{"compound": "dissociation of adsorbed SiH2 into adsorbed SiH and H on Ni(111)", "method": "harmonic transition-state theory on RPBE//rev-vdW-DF2", "log10 k_b (s⁻¹ per site, unit coverages) at 300 °C": 10.7}
{"compound": "reaction Ti(N(CH3)2)2Cl* + AlH(CH3)2Cl* → Ti(N(CH3)2)2(CH3)Cl* + AlH(CH3)Cl* on Al-terminated γ-TiAl(110)", "method": "harmonic transition-state theory on rev-vdW-DF2", "remark": "this method missed its lab check on barriers; a lower path, on which other bonds change too, may exist; the barrier may be far too high, as the path may not begin at the reactant's lowest pose", "log10 k_b (s⁻¹ per site, unit coverages) at 300 °C": 0.7}
{"compound": "the reaction Al(CH3)2BrCl* → Al(CH3)2Br* + Cl* on Al-terminated Al3Ti(110)", "method": "harmonic transition-state theory on r2SCAN+rVV10//rev-vdW-DF2", "remark": "the same calculation in rev-vdW-DF2 missed its lab check on barriers; an adsorbate has partly split; the path may rise further; only an estimate, as no saddle converged; further bonds break past the saddle", "log10 k_b (s⁻¹ per site, unit coverages) at 300 °C": 7.7}
{"compound": "the reaction SiI3N(C(CH3)(NCH3))(CH3)* → SiI2N(C(CH3)(NCH3))(CH3)* + I* on Ni-terminated δ-Ni2Si(100) (axes b < a < c)", "method": "harmonic transition-state theory on RPBE//rev-vdW-DF2", "log10 k_b (s⁻¹ per site, unit coverages) at 300 °C": -4.9, "log10 of the probability of reaction per surface impingement from the gas at 300 °C": -8.9}
{"compound": "the reaction CH3C* → CH3* + C* on Al-terminated Al3Ta(110)", "method": "harmonic transition-state theory on rev-vdW-DF2", "remark": "this method missed its lab check on barriers; a lower minimum than the products' lies just after the saddle", "log10 k_b (s⁻¹ per site, unit coverages) at 300 °C": 2.3}
{"compound": "the reaction AlF2I* → AlFI* + F* on Al/Ir-terminated IrAl(110)", "method": "harmonic transition-state theory on rev-vdW-DF2", "remark": "this method missed its lab check on barriers", "log10 k_b (s⁻¹ per site, unit coverages) at 300 °C": 10.1, "log10 of the probability of reaction per surface impingement from the gas at 300 °C": 0.0}
{"compound": "the reaction SiF3I* → SiF3* + I* on Si-terminated TaSi2(10-12)", "method": "harmonic transition-state theory on RPBE//rev-vdW-DF2", "remark": "the surface itself rearranges", "log10 k_b (s⁻¹ per site, unit coverages) at 300 °C": 1.1}
{"compound": "SiCl2* → SiCl* + Cl* on Si-terminated C54-TiSi2(111) (17.6 preadsorbed Si/nm²)", "system": "1.36 nm² cell", "method": "harmonic transition-state theory on r2SCAN+rVV10//rev-vdW-DF2", "remark": "the same calculation in rev-vdW-DF2 missed its lab check on clean surfaces' barriers; the surface itself rearranges; the layer rearranges into a lower form than its reference; an adsorbed state may be short-lived; the layer has a lower arrangement that the search missed; the search may have missed a lower arrangement of the layer", "log10 k_b (s⁻¹ per site, unit coverages) at 300 °C": 6.2}
{"compound": "decomposition of surface-bound Ni(NO) to Ni* and NO* on Si-terminated NiSi2 (111)", "method": "harmonic transition-state theory on optB88-vdW//rev-vdW-DF2", "remark": "the same calculation in rev-vdW-DF2 missed its lab check on barriers; the surface itself rearranges; a lower minimum than the products' lies just after the saddle", "log10 k_b (s⁻¹ per site, unit coverages) at 300 °C": 6.9}
{"compound": "elementary step BH3* → BH2* + H* on O-covered Mo(110) with 10.7 preadsorbed O atoms per nm²", "system": "1.12 nm² cell", "method": "harmonic transition-state theory on RPBE//rev-vdW-DF2", "remark": "the layer rearranges into a higher form than its reference, and a lower one may exist; the layer rearranges into a lower form than its reference; the layer has a lower arrangement that the search missed; the barrier may be far too high, as the path may not begin at the reactant's lowest pose; the barrier may be too low, as DFT didn't follow the whole path", "log10 k_b (s⁻¹ per site, unit coverages) at 300 °C": 1.9}
{"compound": "RuCl2(CO)2* → RuCl2(CO)* + CO* on Ru(0001) precovered with 5.9 N atoms/nm²", "system": "1.02 nm² cell", "method": "harmonic transition-state theory on RPBE//rev-vdW-DF2", "remark": "the layer rearranges into a higher form than its reference, and a lower one may exist; the barrier may be too high, as the path starts above the reactants' lowest state; the saddle has no imaginary mode on a rigid slab", "log10 k_b (s⁻¹ per site, unit coverages) at 300 °C": 0.4}
{"compound": "the reaction N(CH3)2* + NH3* → HN(CH3)2* + NH2* on Mo/N-terminated β-Mo2N(001)", "method": "harmonic transition-state theory on optB88-vdW//rev-vdW-DF2", "remark": "the same calculation in rev-vdW-DF2 missed its lab check on barriers", "log10 k_b (s⁻¹ per site, unit coverages) at 300 °C": 11.0}
{"compound": "Si3H8* + F* → SiH3SiH2SiH2* + HF* on Si-terminated Mo3Si(110)", "method": "harmonic transition-state theory on RPBE//rev-vdW-DF2", "remark": "an adsorbate has partly split", "log10 k_b (s⁻¹ per site, unit coverages) at 300 °C": 5.9}
{"compound": "the reaction cyclo[C(CH2CH3)(SiCl)CHCHCHCH]* → (EtCp)* + SiCl* on Ni/Si-terminated NiSi(111)", "method": "harmonic transition-state theory on RPBE//rev-vdW-DF2", "log10 k_b (s⁻¹ per site, unit coverages) at 300 °C": 0.7}
{"compound": "the reaction CH3CNCH2* → CH2CNCH2* + H* on Al-terminated θ-CuAl2(001)", "method": "harmonic transition-state theory on rev-vdW-DF2", "remark": "this method missed its lab check on barriers; the surface itself rearranges", "log10 k_b (s⁻¹ per site, unit coverages) at 300 °C": 4.4}
{"compound": "the reaction SiClI* → SiI* + Cl* on Si-terminated tetragonal MoSi2(112)", "method": "harmonic transition-state theory on RPBE//rev-vdW-DF2", "remark": "the surface itself rearranges", "log10 k_b (s⁻¹ per site, unit coverages) at 300 °C": 5.8}
{"compound": "dissociation of Al(CH3CH(CH2)CH3)2(Cp)* into Al(CH3CH(CH2)CH3)(Cp)* and CH3CH(CH2)CH3* on Al/Co-terminated CoAl(110)", "method": "harmonic transition-state theory on r2SCAN+rVV10//rev-vdW-DF2", "remark": "the same calculation in rev-vdW-DF2 missed its lab check on barriers; the program warned about an electronic state; the slab's lower magnetic state isn't used", "log10 k_b (s⁻¹ per site, unit coverages) at 300 °C": 2.9}
{"compound": "the reaction SiH2CH3* → SiHCH3* + H* on W(110)", "method": "harmonic transition-state theory on rev-vdW-DF2", "remark": "this method missed its lab check on barriers", "log10 k_b (s⁻¹ per site, unit coverages) at 300 °C": 9.1}
{"compound": "reaction RhCp(CO)2* + O* → Rh(cyclo[CCHCHCHCH])(CO)2* + OH* on Rh(211)", "method": "harmonic transition-state theory on r2SCAN+rVV10//rev-vdW-DF2", "remark": "the same calculation in rev-vdW-DF2 missed its lab check on barriers; the barrier may be far too high, as the path may not begin at the reactant's lowest pose; the slab's lower magnetic state isn't used", "log10 k_b (s⁻¹ per site, unit coverages) at 300 °C": 0.1}
{"compound": "elementary step CH2* → CH* + H* on I-covered Ir(111) with 5.8 preadsorbed I atoms per nm²", "system": "1.03 nm² cell", "method": "harmonic transition-state theory on RPBE//rev-vdW-DF2", "remark": "the saddle is mainly another motion than the bond's breaking", "log10 k_b (s⁻¹ per site, unit coverages) at 300 °C": 6.0}
{"compound": "surface reaction Si3H8* → SiH3SiHSiH3* + H* on the Si-terminated IrSi(011) surface (axes b < a < c)", "method": "harmonic transition-state theory on rev-vdW-DF2", "remark": "this method missed its lab check on barriers; an adsorbate has partly split; it probably has a faster way to split; no saddle was found on the path", "log10 k_b (s⁻¹ per site, unit coverages) at 300 °C": -3.4}
{"compound": "the reaction CH3CHCH* → CH3CCH* + H* on Al-terminated RuAl(100)", "method": "harmonic transition-state theory on optB88-vdW//rev-vdW-DF2", "remark": "the same calculation in rev-vdW-DF2 missed its lab check on barriers; the program warned about an electronic state", "log10 k_b (s⁻¹ per site, unit coverages) at 300 °C": 5.0}
{"compound": "conversion of NH3* and Cl* to NH2* and HCl* on the Si-terminated (210) facet of TiSi (unit cell with b < c < a)", "method": "harmonic transition-state theory on rev-vdW-DF2", "remark": "this method missed its lab check on barriers", "log10 k_b (s⁻¹ per site, unit coverages) at 300 °C": 11.4}
{"compound": "BH2OC(CH3)(CHC(CH3)(O))* → BHOC(CH3)(CHC(CH3)(O))* + H* on Cu(111)", "method": "harmonic transition-state theory on RPBE//rev-vdW-DF2", "log10 k_b (s⁻¹ per site, unit coverages) at 300 °C": 11.0, "log10 of the probability of reaction per surface impingement from the gas at 300 °C": -19.3}
{"compound": "the reaction CH3CH2C* → CH3CHC* + H* on Sc/Si-terminated ScSi(010) (axes c < a < b)", "method": "harmonic transition-state theory on r2SCAN+rVV10//rev-vdW-DF2", "remark": "the same calculation in rev-vdW-DF2 missed its lab check on barriers", "log10 k_b (s⁻¹ per site, unit coverages) at 300 °C": 5.4}
{"compound": "CN* dissociation to C* and N* on the Al/Sc termination of Al3Sc(111)", "method": "harmonic transition-state theory on optB88-vdW//rev-vdW-DF2", "remark": "the same calculation in rev-vdW-DF2 missed its lab check on barriers; an adsorbed atom has sunk below the surface", "log10 k_b (s⁻¹ per site, unit coverages) at 300 °C": -1.1}
{"compound": "elementary step Si2H6_ad → 2 SiH3_ad on Si-terminated Mo5Si3(110)", "method": "harmonic transition-state theory on optB88-vdW//rev-vdW-DF2", "remark": "the same calculation in rev-vdW-DF2 missed its lab check on barriers; it probably has a faster way to split; a reactant or product has no intact minimum", "log10 k_b (s⁻¹ per site, unit coverages) at 300 °C": -3.9}
{"compound": "elementary step Hf(NH2)I2* → Hf(NH2)I* + I* at the Hf/N-terminated (100) surface of HfN", "method": "harmonic transition-state theory on r2SCAN+rVV10//rev-vdW-DF2", "remark": "the same calculation in rev-vdW-DF2 missed its lab check on barriers; the program warned about an electronic state", "log10 k_b (s⁻¹ per site, unit coverages) at 300 °C": 10.5}
{"compound": "SiH3OC(CH3)(CHC(CH3)(O))* → SiH2OC(CH3)(CHC(CH3)(O))* + H* on Si-terminated CoSi2(111)", "method": "harmonic transition-state theory on optB88-vdW//rev-vdW-DF2", "remark": "the same calculation in rev-vdW-DF2 missed its lab check on barriers; the saddle is mainly another motion than the bond's breaking", "log10 k_b (s⁻¹ per site, unit coverages) at 300 °C": 3.2, "log10 of the probability of reaction per surface impingement from the gas at 300 °C": 0.0}
{"compound": "reaction N2* → 2 N* on Si-terminated NbSi2(10-12)", "method": "harmonic transition-state theory on optB88-vdW//rev-vdW-DF2", "remark": "the same calculation in rev-vdW-DF2 missed its lab check on barriers; the surface itself rearranges", "log10 k_b (s⁻¹ per site, unit coverages) at 300 °C": -10.9}
{"compound": "scission of chemisorbed SiHF3 into adsorbed SiF3 and adsorbed H on CsCl-type RuSi(110) with Ru/Si termination", "method": "harmonic transition-state theory on r2SCAN+rVV10//rev-vdW-DF2", "remark": "the same calculation in rev-vdW-DF2 missed its lab check on barriers; the path may rise further; it probably has a faster way to split; only an estimate, as no saddle converged", "log10 k_b (s⁻¹ per site, unit coverages) at 300 °C": 2.8, "log10 of the probability of reaction per surface impingement from the gas at 300 °C": -1.5}
{"compound": "the reaction SiH3CH3* → CH3* + SiH3* on Si-terminated ZrSi2(021) (axes c < a < b)", "method": "harmonic transition-state theory on RPBE//rev-vdW-DF2", "log10 k_b (s⁻¹ per site, unit coverages) at 300 °C": -5.9, "log10 of the probability of reaction per surface impingement from the gas at 300 °C": -14.9}